[r²SCANh, of the electrons alone, at long wavelengths] Mg3Al2N4 (C2/c): birefringence Δn = 0.055, refractive index = 2.078
[PBE0, of the electrons alone, at long wavelengths] CaPtO3 (Cmcm): birefringence Δn = 0.448, refractive index = 2.344
[r²SCAN, of the electrons alone, at long wavelengths] chalcopyrite MgSiAs2 (I-42d): birefringence Δn = 0.068, refractive index = 2.943
[PBE0, of the electrons alone, at long wavelengths] MgHfO3 (R3c): birefringence Δn = 0.021, refractive index = 1.911
[HSE06, of the electrons alone, at long wavelengths] Bi2Al4O9 (Pbam): birefringence Δn = 0.082, refractive index = 1.943
[HSEsol, of the electrons alone, at long wavelengths] Al4SnS8 (R3m): birefringence Δn = 0.076, refractive index = 2.441
[HSE06, of the electrons alone, at long wavelengths] Sr2Hf7O16 (R-3): birefringence Δn = 0.024, refractive index = 2.000
[r²SCANh, of the electrons alone, at long wavelengths] La4As2O9 (P1): birefringence Δn = 0.044, refractive index = 1.814
[r²SCAN, of the electrons alone, at long wavelengths] Mg3BN3 (P6_3/mmc): birefringence Δn = 0.220, refractive index = 1.959
[HSE06, of the electrons alone, at long wavelengths] ZrSiO4 (I4_1/amd): birefringence Δn = 0.057, refractive index = 1.918; vs expt.: size of the birefringence 0.055 (zircon, at 589 nm), refractive index 1.95 (zircon, average value)
[r²SCAN0, of the electrons alone, at long wavelengths] ordered Sr0.8Ca0.2O (C2/m): birefringence Δn = 0.001, refractive index = 1.798
[HSE06, on the structure from r²SCAN+U, of the electrons alone, at long wavelengths] PbNi2V2O8 (I4_1cd): birefringence Δn = 0.071, refractive index = 2.177
[HSE06, on the structure from r²SCAN+U, of the electrons alone, at long wavelengths] NbV3O8 (Cm): birefringence Δn = 0.154, refractive index = 2.243
[HSE06, of the electrons alone, at long wavelengths] Li2Ta4O11 (R-3c): birefringence Δn = 0.045, refractive index = 2.083
[HSE06, on the structure from r²SCAN+rVV10, of the electrons alone, at long wavelengths] Zn3MnS4 (P3m1): birefringence Δn = 0.012, refractive index = 2.266
[HSE06, on the structure from r²SCAN+U, of the electrons alone, at long wavelengths] Fe2V4O13 (P2_1/c): birefringence Δn = 0.098, refractive index = 2.010